[ωB97X-D3(BJ)] gas-phase ligand exchange WO2Cl2 + Al(N(CH3)2)3 → WO2(N(CH3)2)Cl + Al(N(CH3)2)2Cl: distance between the newly bonded W and N atoms in the first product = 1.91 Å, Mayer bond order of the new W-N bond in the first product = 1.19, Hirshfeld charge of W in the first product = 0.77 e, Al-Cl distance (new bond, second product) = 2.10 Å, Mayer bond order of the new Al-Cl bond in the second product = 1.13, Hirshfeld charge at the Al center of the second product = 0.57 e